DFT results

Calculations on niobium-site bismuth (BiNb) in Nb$_{2}$CN in P-3m1 (under +2% of biaxial strain in the (0001) plane, 1 in 18) with SevenNet-0 (machine-learned potential) yield an energy of substitution of 6.02 eV.
With PET-MAD-S 1.6 (machine-learned potential), we obtain for silicon-site arsenic (AsSi) (next to 3 Ge and 1 Si) in ordered Ge$_{0.4}$Si$_{0.6}$ in P-1 (1 in 18) an energy of substitution of 0.30 eV.
Calculations on magnesium-site silver (AgMg) in rutile magnesium fluoride in P4$_{2}$/mnm (under +1.5% of biaxial strain in the (001) plane, 1 in 8) with PET-OMat-S (machine-learned potential) yield an energy of substitution of 7.63 eV.
With LDA, we obtain for magnesium-site gold (AuMg) in magnesium silicon nitride in R-3m (1 in 7) (remark: doubtful: it includes the strain energy of another functional's geometry) an energy of substitution of 7.08 eV.
Calculations on Hg substituting for Cu (4-fold site) in Cu4SnAs10 in R3m (1 in 8) with WC (remark: doubtful: it includes the strain energy of another functional's geometry) yield an energy of substitution of 0.99 eV.
Calculations on selenium-site bismuth (BiSe) in zinc-blende mercuric selenide in F-43m (1 in 16) with AM05 (remark: doubtful: it includes the strain energy of another functional's geometry) yield an energy of substitution of 1.42 eV.
Calculations on Cu substituting for Zn (site 1 of 2) in MgZnO2 in P3m1 (1 in 8) with PBE yield an energy of substitution of 2.51 eV.
Calculations on tellurium-site antimony (SbTe) in Cd$_{3}$TeS$_{2}$ in Cm (1 in 6) with SevenNet-l3i5 (machine-learned potential) yield an energy of substitution of 1.24 eV.
With rSCAN, we obtain for gallium-site aluminum (AlGa) (4-fold site) in InGaO$_{3}$ in P1 (1 in 6) (remark: doubtful: it includes the strain energy of another functional's geometry) an energy of substitution of -2.80 eV.
Calculations on P substituting for Ge (site 4 of 4) in SiGe7 in Cmm2 (under -1% of biaxial strain in the (110) plane, 1 in 28) with PBE (remark: doubtful: it includes the strain energy of another functional's geometry) yield an energy of substitution of 0.36 eV.
Calculations on sulfur-site selenium (SeS) in ordered ZnS$_{0.5}$Te$_{0.5}$ in R3m (1 in 7) with SevenNet-l3i5 (machine-learned potential) yield an energy of substitution of -0.05 eV.
With LDA, we obtain for Sn substituting for Ga (site 1 of 2) in Ag2Ga in P-62m (1 in 9) an energy of substitution of 0.49 eV.
With PBEsol, we obtain for lithium-site cadmium (CdLi) in LiZn$_{3}$SbO$_{6}$ in R-3c (1 in 4) an energy of substitution of 3.59 eV.
With r²SCAN, we obtain for germanium-site antimony (SbGe) (next to 1 Ge and 3 Si) in ordered Ge$_{1.5}$Si$_{1.5}$C in P3m1 (1 in 12) an energy of substitution of 1.51 eV.
With PET-OMat-S (machine-learned potential), we obtain for silicon-site aluminum (AlSi) (site 1 of 2) in alpha-silicon nitride (1 in 12) an energy of substitution of 0.86 eV.
With r2SCAN+rVV10, we obtain for indium-site zinc (ZnIn) (site 2 of 3) in In$_{5}$AlAs$_{4}$P$_{2}$ in Pmm2 (1 in 10) (remark: doubtful: it includes the strain energy of another functional's geometry) an energy of substitution of 0.72 eV.
With PBEsol, we obtain for S substituting for Se in ThOSe in P4/nmm (1 in 8) an energy of substitution of -0.34 eV.
Calculations on chlorine-site selenium (SeCl) in alpha-beryllium chloride in Ibam (1 in 20) with PET-OMat-S+D3(BJ) (machine-learned potential) yield an energy of substitution of 3.04 eV.
Calculations on phosphorus-site tin (SnP) (next to 3 Al and 1 Ga) in ordered Ga$_{0.5}$Al$_{0.5}$P in R3m (under +4.5% of biaxial strain in the (0001) plane ({111} on the underlying cubic axes), 1 in 14) with PW91 (remark: doubtful: it includes the strain energy of another functional's geometry) yield an energy of substitution of 2.61 eV.
Calculations on W substituting for Cr in Ti2CrN3 in P-3m1 (1 in 4) with r²SCAN (remark: doubtful: it includes the strain energy of another functional's geometry) yield an energy of substitution of 1.74 eV.
With MACE-MPA-0 (machine-learned potential), we obtain for aluminum-site beryllium (BeAl) (site 2 of 2) in ordered Ga$_{0.5}$Al$_{0.5}$As in R3m (1 in 8) an energy of substitution of 0.83 eV.
Calculations on aluminum-site silicon (SiAl) (5-fold site) in LaAgAl$_{3}$ in I4mm (1 in 27) with MACE-MPA-0 (machine-learned potential) yield an energy of substitution of -0.21 eV.
With PET-OMat-S (machine-learned potential), we obtain for lead-site indium (InPb) in La$_{2}$PbSnO$_{6}$ in R-3 (1 in 4) an energy of substitution of 0.00 eV.
Calculations on Fe substituting for Mg in MgZnSe2 in P-4m2 (1 in 8) with PBE yield an energy of substitution of 2.57 eV.
With PBEsol, we obtain for tungsten-site vanadium in ordered W$_{0.5}$Mo$_{0.5}$S$_{2}$ in P-6m2 (1 in 4) (remark: doubtful: it includes the strain energy of another functional's geometry) an energy of substitution of -0.08 eV.
With MACE-MPA-0 (machine-learned potential), we obtain for germanium-site arsenic (AsGe) (site 2 of 5) in ordered Ge$_{0.625}$Si$_{0.375}$ in P3m1 (1 in 20) an energy of substitution of 0.01 eV.
Calculations on oxygen-site fluorine (FO) in Ba$_{2}$ZrTiO$_{6}$ in Fm-3m (1 in 24) with r2SCAN+D3(BJ) (remark: doubtful) yield an energy of substitution of -0.12 eV.
With LDA, we obtain for sulfur-site bromine (BrS) (site 1 of 3) in ordered MoS$_{0.75}$Te$_{1.25}$ in Pm (1 in 6) (remark: doubtful: it includes the strain energy of another functional's geometry) an energy of substitution of 1.27 eV.
Calculations on Pt substituting for Ru in Bi2RuFeO6 in R3 (1 in 4) with r²SCAN (remark: not the ground state; doubtful: it includes the strain energy of another functional's geometry) yield an energy of substitution of 1.35 eV.
With PET-OMat-S (machine-learned potential), we obtain for S substituting for Se (site 2 of 3) in Hf2ZrSe6 in P-3m1 (1 in 24) (remark: doubtful: it includes the strain energy of another functional's geometry) an energy of substitution of -0.31 eV.
Calculations on iodine-site sulfur (SI) (next to 2 Cd) in ordered Cd$_{0.5}$Hg$_{0.5}$I$_{2}$ in P-4m2 (1 in 16) with PBE+D3(BJ) yield an energy of substitution of 1.90 eV.
Calculations on oxygen-site phosphorus (PO) (site 1 of 3) in KLaTa$_{2}$O$_{6}$ in Cmmm (1 in 18) with PBE (remark: doubtful: it includes the strain energy of another functional's geometry) yield an energy of substitution of 5.39 eV.